Computed values

Ir3Ga (No. 44) by DFT (r2SCAN) -> reflectance (450 nm) 60 %, reflectance (550 nm) 59 %, reflectance (633 nm) 62 %, reflectance (650 nm) 62 %
Rb2Bi(IO3)5 (No. 39) by DFT (r2SCAN) -> elastic constant (C11) 52.9 GPa, elastic constant (C12) 24.0 GPa, elastic constant (C13) 6.2 GPa, elastic constant (C22) 64.2 GPa, elastic constant (C23) 20.9 GPa, elastic constant (C33) 48.4 GPa
La4RuSn2 (No. 12) by DFT (r2SCAN) -> states at the Fermi level per eV per atom of its element (La 5d) 0.75, states at the Fermi level per eV per atom of its element (La 4f) 0.063, states at the Fermi level per eV per atom of its element (Ru 4d) 0.24, states at the Fermi level per eV per atom of its element (Sn 5s) 0.023, states at the Fermi level per eV per atom of its element (Sn 5p) 0.20
AcMgHgH (No. 129) by DFT (r2SCAN) -> absorption of a small sphere in water (400 to 700 nm) 15 μm²/μm³, absorption of a small sphere in water (700 to 1350 nm) 11 μm²/μm³